compound  symmetry  system  method  remark  result  measured
cubic perovskite TaSrO3  Pm-3m  neutral Sr-on-Ta antisite, 40-atom host supercell  r2SCAN meta-GGA  -  average outward displacement of the defect's nearest neighbors 0.153 Å; maximum displacement of a host atom from its unrelaxed position 0.153 Å  -
Hf2ZrNbN4  Cmmm  neutral N vacancy (next to 4 Hf, 1 Nb and 1 Zr), 32-atom cell, from the pure elements  DFT (PBEsol)  -  formation energy 3.1 eV  -
Al2PSb  R3m  -  r2SCAN meta-GGA  -  volume 25 Å³ per atom  -
Ge3Si3N8  C2  -  r2SCAN meta-GGA  doubtful: it includes the strain energy of another functional's geometry  formation energy per atom -0.7 eV per atom  -
SiO2 (1 0 0)  I41/amd  t_film = 5.3 Å  DFT-LDA  -  electron affinity (EA) 3.1 eV  SiO2 (phase not stated): electron affinity = 0.9 eV
MoNb  Cmmm  -  DFT (PBE)  -  volume 17 Å³ per atom  -
Ga3In2PAs4 (1 0 0)  I-4m2  t_film = 4.1 Å  DFT (PBEsol)  -  computed band gap Eg 1.2 eV  -
rock-salt ZrN  Fm-3m  neutral Zr vacancy, 32-atom cell, Zr-rich  DFT (PBE)  doubtful: it includes the strain energy of another functional's geometry  formation energy 2.9 eV  -
ZrHfS6  Pm  sheet, number of layers: 1  PBE0@PBE  -  computed minimum direct energy gap 2.793 eV  -
GeSi4C5  Imm2  B replacing Si (site 1 of 2), 12.5% B-doped  r2SCAN meta-GGA  -  a-axis length 3.064 Å; b 15.39 Å; c 4.365 Å; doped-site bond distance d_avg, averaged over the 4 nearest neighbours 1.744 Å; atomic volume change ΔΩ/Ω0 -3.224 %  -
Mo3TaS8  Pmm2  -  r²SCAN+D3(BJ)  -  mean density of states in a window of roughly ±0.4 eV centred on EF 0.210 states/eV per atom  -
FeMnBa2O6  P4/mmm  F replacing O (next to 2 Mn), 4.17% F-doped  DFT (PBE)  -  mean density of states in a window of roughly ±0.4 eV centred on EF 0.293 states/eV per atom; spin polarization near EF 36.37 %; total spin moment ms of the cell 28.08 μ_B; maximum spin magnetic moment on a single atom 3.018 μ_B  -